DFT results

Calculations on Si-terminated TaSi₂(101̄2) with subsurface interstitial B (B: 1.0 at./nm², strongest-binding site ≤ 2.15 Å deep) with rev-vdW-DF2 (remark: this method missed its lab check on pure metals) yield an absorption energy (B taken from gaseous BH3 minus 3/2 H2, negative if exothermic) of -0.65 eV and an energy relative to B on the surface of 0.34 eV. With rev-vdW-DF2, we obtain for interstitial H in the subsurface of Al/Sc-terminated Al₃Sc(111) (H: 1.1 at./nm², strongest-binding site ≤ 2.15 Å deep) (remark: this method missed its lab check on pure metals) an absorption energy (H taken from gaseous ½ H2, negative if exothermic) of 0.15 eV and an energy relative to H on the surface of 0.60 eV. With rev-vdW-DF2, we obtain for subsurface O (interstitial) at stepped Ru(101̄5) (O: 1.0 at./nm², strongest-binding site ≤ 2.15 Å deep) (remark: this method missed its lab check on pure metals) an absorption energy (O taken from gaseous H2O minus H2, negative if exothermic) of 2.02 eV and an energy relative to O on the surface of 2.88 eV. With RPBE on rescaled rev-vdW-DF2 geometries, we obtain for subsurface interstitial H under the Pt(111) surface (2.1 H atoms/nm², most stable site 2.15 to 4.3 Å deep) (remark: the same calculation in rev-vdW-DF2 missed its lab check on pure metals) an absorption energy (H taken from gaseous ½ H2, negative if exothermic) of 0.69 eV and an energy relative to H on the surface of 1.05 eV.